{"compound": "HfTaC2", "space_group": "P4/mmm", "method": "r²SCAN", "elastic-constant Debye temperature T_D [K]": 584.0}
{"compound": "rock-salt strontium oxide", "system": "+1% biaxial strain in the (111) plane, other dimensions held", "method": "GGA-PBEsol", "electron effective mass [m0]": 0.50, "experimental value": "unstrained SrO (Fm-3m): electron mass = 0.77 m_e (polaron, Hall mobility)"}